Crystal & Space group & System & Method & Remark & Result \\
\hline
an antiparallel bilayer of CdI2-type ZnBr2 on ZrSe2 in AbC AcB stacking & - & sites lettered from the bottom, anions in capitals, strained to a common lattice & optB86b-vdW & not checked against measurements & Δφ (electrostatic potential in vacuum, above minus below) 142.6 mV; interlayer shear mode frequency in the rigid-layer approximation 15.2 cm⁻¹; rigid-layer breathing mode frequency 30.4 cm⁻¹ \\
gallium monophosphide (GaP) & - & Si$_{Ga}$–Si$_{Ga}$ complex, charge 0, atom: Si with 4 P at 2.27 to 2.56 Å and 1 Si at 2.54 Å, part of the defect & HSE06 ΔSCF on r2SCAN geometries & such values missed their lab check; one k-point can split like atoms by about 0.3 eV; the frozen core may make Si's shifts 10 to 20% too large & Si 2p core-level binding energy shift relative to substitutional Si on the Ga site in charge state +1 -0.74 eV \\
interstitial O near the interface of HfO2 on Si(001) & - & 7.1 Å into the amorphous HfO2 from interface 2, the lower (001) face of Si against HfO2, bonded to 2 Hf + 1 O at charge 0, bonded to 3 Hf at charge -2 & TASK & one site in one model; shallow levels aren't counted; includes a wider rearrangement of the stack; its depth differs with its charge & charge state of lowest formation energy over the whole Si band gap -2 e \\
4H-carborundum & - & B$_{Si}$–C$_{Si}$ complex, lowest-energy structure taken separately for each charge & r2SCAN & the pair may not be bound; not checked against measurements & defect relaxation volume in charge state -1 at E$_F$ = E$_{VBM}$ -15.8 Å3; relaxation volume of the defect with charge -1, electron chemical potential at the CBM -16.1 Å3; dE_f/dε_∥ ((001) biaxial strain, tension positive, charge state -1, E$_F$ = E$_{VBM}$) 448 meV/%; minimum ∂E$_{form}$/∂ε over orientations, uniaxial tension along [100] with lateral relaxation, charge state -1, Fermi level at E$_v$ 178 meV/%; formation energy change per unit tensile strain under [100] uniaxial stress, highest value over orientations, q = -1, E$_F$ at the valence band maximum 182 meV/% \\
isolated Co atom adsorbed on Ru(0001) covered by two pseudomorphic Ni overlayers & - & - & PBEsol & it's partly embedded in the top layer; the added element's arrangement is assumed & energy change on swapping places with a surface atom -0.006 eV \\
[Ru(OH)$_4$(H$_2$O)$_2$](aq) + NO$_3$⁻(aq) + H⁺(aq) ⇌ [Ru(NO$_3$)(OH)$_3$(H$_2$O)$_2$](aq) + H$_2$O & - & ligand, in any protonation state: nitrate & PBE0-D3(BJ)/SMD//B3LYP-D4 with no outer waters and a literature proton hydration energy & not checked against measurements, and ωB97M-V/SMD's mean absolute error on binding constants is 9.3 log units & logarithm of the equilibrium constant (log_10 K) at 25 °C 5.4 \\
elemental tantalum (Ta) & Im$\bar{3}$m & free-standing (111) slab, 2.96 nm thick,, 31 atomic layers thick, [10$\bar{1}$] transport direction, T = 300 K & RPBE on rescaled r2SCAN geometries & not checked against measurements; functionals differ widely on its moments & Sharvin conductance per unit width 30.2 G₀/nm; ballistic Landauer conductance per cross-sectional area G/A 0.783 ×10¹⁵ S/m²; conductance per unit cross section relative to bulk in the ballistic limit 0.465; fraction of bulk conductivity at the same constant scattering time 0.240 \\
aluminium nitride (AlN) & - & Zn$_{Al}$–Zn$_{Al}$ complex, charge 0, spin 1, about Cs symmetry, nucleus: N with 2 Al at 1.86 to 1.87 Å and 2 Zn at 1.98 to 2.20 Å, with the most spin & DD-PBE0 on HSE06 geometries & sensitive to the k-mesh & isotropic ¹⁴N hfcc 9.28 MHz; dipolar hyperfine coupling T of ¹⁴N (A∥ = A$_{iso}$ + 2T) 15.3 MHz; C$_Q$(¹⁴N) 5.60 MHz; Voronoi spin population of the atom 0.668 electrons \\
first transition state in the aqueous oxidation of the Si-H bond of SiH(GeH3)2-H (a cluster model of SiGe) by ClO⁻ & - & 3 further explicit waters, etchant at 1 mol/L, multistep oxidation; at this point: Si-O forms & B3LYP-D4/C-PCM & - & internuclear distance of the scissile Si–H bond to the leaving group 1.483 angstrom; absolute value of the imaginary frequency 82 cm⁻¹; Si···O distance for the bond being formed 2.295 angstrom; angle of the bond being formed to the leaving-group bond 81 degrees \\
HfO2 & Pca21 & Al on Hf's site next to N on O's site, charge -1, spin 1/2, on the O site with 3 Hf at a mean 2.10 Å, about C1 symmetry, nucleus: Hf with 6 O at 2.02 to 2.31 Å and 1 N at 2.22 Å, 2.22 Å from the atom with the most spin, mean of 2 alike & r2SCAN on HSE06 geometries & the electron may be partly the host's own; the isotropic part lacks core polarization & ¹⁷⁷Hf isotropic hyperfine parameter a$_{iso}$ -21.9 MHz; axial part (A∥ − A$_{iso}$)/2 of the ¹⁷⁷Hf hyperfine tensor 0.60 MHz \\
an extra Hf atom in hydrogenated amorphous silicon nitride (SiN:H) with 20% H & - & mean over cells' lowest sites & r2SCAN+rVV10 on r2SCAN geometries & not checked against measurements; the glass is a bond-switching model & (2+/4+) charge transition level above the VBM 0.32 eV; (0/2+) charge transition level above the VBM 1.37 eV \\
bare Ge(100), with buckled dimers (p(2×2)) & - & C atom (bonded to 3 H and Pt; one of 3 alike) of intact adsorbed Pt(MeCp)Me3, coverage 0.78 per nm² & PBEsol ΔSCF on r2SCAN+rVV10 geometries & its lab check passed, but had no case like this; partly dissociated, with a bond stretched by over 18%; at best metastable, as a reacted form is lower & C 1s binding energy (referenced to the vacuum level of the adsorbate-free surface, calibrated to one measured line) 288.17 eV \\
magnesium monoxide (MgO) & - & Au$_{Mg}$ center, total magnetic moment 1 μB for q = 0 and 0 μB for q = -1 & DD-r2SCAN & such values missed their lab check & structural relaxation energy of the q = 0 state from the atomic positions of the q = -1 state 1.43 eV; Huang–Rhys factor on the q = 0 potential energy surface, starting from the q = -1 structure 23; effective phonon energy at charge 0, 0/-1 configuration coordinate 55 meV; structural relaxation energy of the q = -1 state from the atomic positions of the q = 0 state 1.53 eV; Huang–Rhys factor on the q = -1 potential energy surface, starting from the q = 0 structure 25; effective phonon energy at charge -1, 0/-1 configuration coordinate 55 meV \\
Ir(acac)(CO)$_2$ adsorbed on the (211) surface of Ir precovered by B at 2.2 per nm² & - & 1.82 nm² cell, acac: acetylacetonate & rev-vdW-DF2 & this method missed its lab check on clean surfaces & chemisorption or physisorption energy (negative if bound) -3.53 eV \\
cubic SrTiO3 (Pm-3m) with Sb on 12.5% of the Ti sites (2.1×10²¹ cm⁻³) & - & periodic array of neutral dopants, at the undoped r2SCAN lattice, no spin-orbit coupling & r2SCAN & the same calculation in HSE06 missed its lab check; forms that distort the whole host were lower & theoretical energy gap change due to doping, between the band edges of host character 0.391 eV \\
amorphous In-Ga-Zn oxide (In:Ga:Zn = 2:1:2) & - & O atom (of a hydroxyl; neighbours Zn at 2.03 Å (which has 5 O), Zn at 2.20 Å (4 O), In at 2.28 Å (5 O); H at 0.968 Å; 0.97 Å from the defect) at interstitial H (charge +1; as a hydroxyl; nearest metals Zn at 2.5 Å, Zn at 2.6 Å, In at 2.8 Å, In at 2.8 Å and In at 3.2 Å) & r2SCAN & such values missed their lab check; a learned potential made the glass; includes a lasting rearrangement of the glass & NQCC C_Q for ¹⁷O -5.92 MHz; asymmetry η$_Q$ of the quadrupole coupling tensor 0.51 \\
SiH3Cl adsorbed on Ni-terminated δ-Ni2Si(100) (axes b < a < c) precovered with 22.9 Ni per nm² & - & simulation cell of 1.05 nm² in the surface plane & rev-vdW-DF2 & an adsorbed state may be short-lived; it may split as it lands & net adsorbate charge (Bader partitioning of the electron density) 0.04 e; adsorbate-induced work function change 0.44 eV; harmonic ν$_{max}$ of the adsorbate 2119 cm⁻¹ \\
amorphous SiC:H dielectric whose H atomic fraction is 42% (represented by Si$_{40}$C$_{44}$H$_{60}$) & - & reaction Si-Si + HBr → Si-Br + H-Si of one molecule with one Si-Si bond, site-averaged over 3 representative bonds & r2SCAN+rVV10 & this method missed its lab check on reaction energies; the glass is a bond-switching model; many such bonds gave no path & net reaction energy E$_{rxn}$ (reference: molecule in vacuum and empty glass matrix, negative values favorable) 0.53 eV \\
bimolecular gas-phase exchange MoO$_2$I$_2$ + SiCl$_4$ → MoO$_2$ClI + SiCl$_3$I & - & - & r2SCAN-D4//ωB97X-D3(BJ) & not checked against measurements & Δ‡H at 298 K (singlet PES, referenced to separated reactants) 132.7 kJ mol⁻¹ \\
substitutional Cu on the Al site at the Σ5(210)[001] symmetric tilt grain boundary of CsCl-type NiAl & - & 1.36 solutes per nm² of boundary & r2SCAN & - & minimum Cu–Ni separation 2.50 angstrom; minimum Cu–Al separation 2.75 angstrom; Bader charge on the copper solute -0.18 e; segregation-induced normal expansion of the grain boundary, relative to the undecorated boundary -0.02 angstrom \\
monoclinic HfO2(010) between TiN(001) electrodes with 7.5 more O per nm² & - & Hf atom (bonded to 6 O at 2.02 to 2.19 Å; 2.0 Å from the defect's centre; 3.4 Å into the monoclinic HfO2(010) from the electrode's outer plane) at an O vacancy (4.1 Å into the monoclinic HfO2(010) from the electrode's outer plane) in a stack & r2SCAN ΔSCF & atoms' shifts narrowly missed their lab check; one small model of the interface; includes a wider rearrangement of the stack; atoms move off their sites; the defect has rebonded away from its first site; a lower structure may be missing; the shift's zero is unsure by a few tenths of an eV; the frozen core made Hf's shifts 21% too large in test molecules & ΔBE(Hf 4f) vs. the defect-free m-HfO$_2$(010) mean at 3–5.5 Å from the metal 0.21 eV \\
In-Ga-Zn oxide (amorphous, 2:3:1 metal atomic ratio) & - & Ga atom (with a share of the trapped electrons; neighbours O at 1.83, 1.91 and 1.94 Å; nearest metal Ga at 2.43 Å; 2.36 Å from the defect) at an O vacancy holding one H (charge -1; as H on metal; the missing O was bonded to 2 In and 1 Ga; nearest metals In at 1.6 Å, Ga at 2.4 Å, In at 2.4 Å, Ga at 2.8 Å and Zn at 3.1 Å) & r2SCAN ΔSCF & not checked against measurements; a learned potential made the glass; metals trap two of the electrons, and in HSE06 such forms are almost never as stable as charge +1; without the cell's charged background, about 0.2 eV higher per unit of positive charge & gallium 2p core-level binding energy minus its mean value in the film without defects -0.31 eV \\
clean Si(111)-2×2 with adatoms & - & reaction B(CH3)3(g) → B(CH3)2* + CH3* (dissociative adsorption; B(CH3)2 goes to the Si rest atom and CH3 to the Si adatom) at an adatom and the nearest rest atom (bare Si and bare Si), 1.54 nm² cell & HSE06-D3(BJ)//r2SCAN+rVV10 & r2SCAN+rVV10 missed its lab check on barriers & ΔE‡ (from the adsorbed state) 0.80 eV; transition-state energy relative to the separated reactants 0.07 eV; E$_a$,rev 2.00 eV; overall energy barrier (largest rise from any state to a later one) 0.80 eV \\
reaction Rh(EtCp)(cod)* → Rh(EtCp)* + cod* on Rh(111) precovered with 1.3 (EtCp) per nm² & - & 1.57 nm² cell, cod: 1,5-cyclooctadiene & rev-vdW-DF2 & DFT didn't follow the whole path & Rh-C bond length in the transition state (breaking bond) 2.08 angstrom; magnitude of the TS imaginary frequency with the slab atoms held fixed 160 cm⁻¹; q$_{Bader}$(ads) at the TS 0.09 e; ZPE correction to the forward barrier -0.14 eV \\